mBEEF run on orthorhombic SnPbO2 (Pmmn, orthorhombic) finished: optical transition energy (median) = 1.802 eV
PBEsol run on Fe3In4 (C2/m) finished: average volume per atom = 18 Å³/atom
DD-PBE0 run on trigonal Al3InAs2P2 (P3m1, trigonal) finished: calculated band gap = 2.1 eV
evGW0@PBEsol run on monoclinic CdGeBr4 (C2/m, monoclinic) finished: calculated smallest valence-to-conduction band gap at the same k-point = 4.083 eV